Computed values

When a polycrystalline fluorite NiSi2 interconnect line with a 1 nm nonconducting liner (trench twice as deep as wide, 295 K, diffuse walls, grains as long as the conductor is wide) is calculated with LAK + a Boltzmann-Landauer line model (remark: not checked against measurements; some of the line model's inputs missed their lab checks; the grain boundaries' resistance may not be converged), the linear resistance (R per unit length) of the line in a 8 nm wide trench is 11600 Ω/μm, the linear resistance (R per unit length) of the line in a 10 nm wide trench is 5370 Ω/μm, the linear resistance (R per unit length) of the line in a 15 nm wide trench is 1470 Ω/μm, the linear resistance (R per unit length) of the line in a 20 nm wide trench is 624 Ω/μm, the linear resistance (R per unit length) of the line in a 50 nm wide trench is 52.1 Ω/μm and the linear resistance (R per unit length) of the line in a 12 nm wide trench is 2960 Ω/μm.

We ran optB88-vdW//r2SCAN+rVV10 on Mo(CO)6 adsorbed on a full inhibitor layer of butanal (bound by butanal → C4H7O* + ½ H2; 4.0 per nm²) on bare W(110) slab (1.48 nm² cell) (remark: not checked against measurements) and found that its molecular ΔE_ads (negative for binding) is -0.52 eV.

We ran DFT-HSE06 on a vacancy on the zirconium sublattice next to a vacancy on the oxygen sublattice in baddeleyite (zirconium(IV) oxide) (charge -1, spin 1/2, on the O site with 3 Zr at a mean 2.09 Å, about C1 symmetry, nucleus: Zr with 7 O at 2.04 to 2.28 Å, 4.55 Å from the atom with the most spin) (remark: this charge is never the stable one; the isotropic part lacks core polarization) and found that its axial hyperfine parameter b of ⁹¹Zr (defined by A∥ = a + 2b) is -0.31 MHz.

When CoF3 (cobaltic fluoride) (R-3c) is calculated with rev-vdW-DF2 (remark: not checked against measurements; open d shells are described poorly without a U), the harmonic formation enthalpy at 298 K relative to solid Co and gaseous F2 at 1 bar is -1.823 eV/atom.